DFT results

[HISS] paramontroseite VO2 (Pnma), +2% biaxial strain in the (001) plane: net spin moment = 0.33 μB per atom
[LDA] Ni4Pt (No. 87): net spin moment = 0.57 μB per atom
[r2SCAN] SnCuCo2 (No. 123) (remark: doubtful: it relaxed to a cell whose proportions differ from the given one's by over 8%): net spin moment = 0.78 μB per atom
[HSE03] SnNi8Ge (No. 12), in the unit cell of Pd8SnGe: net spin moment = 0.74 μB per atom
[BLYP] TlNi5 (No. 65): net spin moment = 0.31 μB per atom
[HSE06] rhombohedral BiFeO3 (R3c), -1.5% uniaxial strain along [0001], other dimensions held: net spin moment = 0.00 μB per atom [experiment: BiFeO3 (perovskite): saturation moment per atom = 0.01 μB (in a saturating field, 5 K, weak ferromagnetism of canted antiferromagnet, epitaxial film, SQUID magnetometry)]
[LDA] AlTiGe (No. 189): net spin moment = 0.00 μB per atom
[LDA] Al3Fe2Mn (No. 123): net spin moment = 0.50 μB per atom
[r2SCAN+rVV10] FeB (No. 63): net spin moment = 0.96 μB per atom [experiment: FeB (FeB type, Pnma): saturation moment per atom = 0.56 μB (bulk magnetic measurements)]
[WC] CoAu3 (P4/mmm) (remark: not the ground state): net spin moment = 0.46 μB per atom
[r2SCAN] AgCoZnGa (F-43m): net spin moment = 0.38 μB per atom
[r2SCAN+D3(BJ)] perovskite VRbF3: net spin moment = 0.00 μB per atom
[r2SCAN] Ni3In (P63/mmc), +3% biaxial strain in the (11-20) plane: net spin moment = 0.23 μB per atom
[r2SCAN] VSe (No. 194), uniaxially strained by +2% along [0001], zero transverse strain (remark: not the ground state): net spin moment = 1.50 μB per atom
[HSE06] Cd2Co3B2 (No. 65): net spin moment = 0.58 μB per atom
[r2SCAN] Heusler SnCo2Sc, at p = 15 GPa: net spin moment = 0.26 μB per atom [experiment: SnCo2Sc (Fm-3m) at ambient pressure: saturation moment per atom = 0.255 μB (at 4.2 or 5 K)]
[PBEsol] Ir3Fe (No. 123), (001) in-plane biaxial strain of +1.5%: net spin moment = 0.00 μB per atom
[optPBE-vdW] CuCo2MnN (No. 123): net spin moment = 0.98 μB per atom
[rVV10] Pb2VI6 (No. 12), in the unit cell of VSn2I6: net spin moment = 0.33 μB per atom
[PBEsol] AuCuDy2 (No. 225): net spin moment = 2.35 μB per atom
[HSEsol] Mn2AsPSe8 (P-1): net spin moment = 0.41 μB per atom
[r2SCAN] BiCuMgK3O6 (No. 5): net spin moment = 0.08 μB per atom
[r2SCAN] LaPdCo4 (Cmmm): net spin moment = 1.06 μB per atom
[rVV10] OsHBr6 (No. 12), at p = 4 GPa: net spin moment = 0.00 μB per atom